## 2H-AlN, point defect Pt_Al, charge -1, spin 1, about Cs symmetry, nucleus: Al with 4 N at 1.82 to 1.90 Å, 3.04 Å from the atom with the most spin, mean of 2 alike
HSE results
remark: the isotropic part lacks core polarization
smallest-magnitude principal component of A(²⁷Al): 5.31 MHz
aluminum-27 A-tensor principal value ranked second by magnitude: 5.81 MHz
largest-magnitude principal value of the ²⁷Al hyperfine tensor: 7.09 MHz

## α-Al2O3 (space group R-3c, No. 167), F_O-Cl_O complex, charge +1, spin 1/2, about C1 symmetry, nucleus: Al with 5 O at 1.80 to 2.20 Å, with the most spin
HSE results
remark: this charge is never the stable one; the isotropic part lacks core polarization
smallest-magnitude principal component of A(²⁷Al): 615 MHz
aluminum-27 A-tensor principal value ranked second by magnitude: 615 MHz
largest-magnitude principal value of the ²⁷Al hyperfine tensor: 693 MHz